First-principles data

[r2SCAN+SOC] Ag2Cu5 (space group R-3m): electronic density of states near the Fermi level (within about 0.2 eV) = 0.276 states/eV per atom
[r2SCAN] La4Br5Cl (space group C2/m): electronic density of states near the Fermi level (within about 0.2 eV) = 0.415 states/eV per atom
[r2SCAN+SOC] YSc₃Cu₄ (space group P4/mmm), substitutional Hf on the Sc site (site 1 of 3), 1 out of 12: electronic density of states near the Fermi level (within about 0.4 eV) = 0.700 states/eV per atom
[r2SCAN] La₂CrNiO₆ (space group R3̄): electronic density of states near the Fermi level (within about 0.4 eV) = 0.407 states/eV per atom, electron spin polarization in an energy window around E_F = 93.47 %, maximum local spin moment = 2.275 μ_B, excess enthalpy over a mechanical mixture of R3̄c LaNiO₃ and R3̄c LaCrO₃ = 8.256 meV per atom
[OFR2] Sr₄Ca₃Au₂ (space group C2/m): electronic density of states near the Fermi level (within about 0.4 eV) = 0.960 states/eV per atom
[HISS] MgSc₅Ni₄(110) surface (space group P4/mmm), 4.5 Å thin film: electronic density of states near the Fermi level (within about 0.2 eV) = 0.573 states/eV per atom
[PBEsol] MoPd₃(100) surface (space group I4/mmm), 7.7 Å thin film: vacuum work function = 5.02 eV
[PBE0] cryolite (Na₃AlF₆), substitutional In on the Al site, 1 out of 4: calculated width of the largest electronic gap close to E_F = 9.062 eV, calculated energy gap between occupied and unoccupied states = 9.062 eV
[optB86b-vdW] TiBi₂(101) surface (space group I4/mcm), 6.7 Å thin film: electronic density of states near the Fermi level (within about 0.2 eV) = 0.772 states/eV per atom
[HSEsol] HfPdCu(110) surface (space group I4mm), 9.5 Å thin film: vacuum work function = 4.38 eV
[HSE06] Fr₂MoOCl₅ (space group I4mm): atomic volume = 33.3 Å³ per atom
[vdW-DF-cx] SrMg4Zn (space group Pmma), Ag substituting for Mg (next to 6 Mg, 4 Sr and 2 Zn), 1 in 16: electronic density of states near the Fermi level (within about 0.4 eV) = 0.499 states/eV per atom
[r2SCAN] FeCo₂ (space group P3̄m1): net magnetization = 2.23 μB per atom
[r2SCAN+SOC] ZrTiIr (space group C2/m), Hf substituting for Zr, 1 in 12: electronic density of states near the Fermi level (within about 0.4 eV) = 0.723 states/eV per atom
[HISS] Pb₃SSeTe(100) surface (space group C2/m), 13.0 Å thin film: electron affinity (EA) = 3.59 eV
[OFR2] HfAu₅ (space group Cmmm): electronic density of states near the Fermi level (within about 0.2 eV) = 0.439 states/eV per atom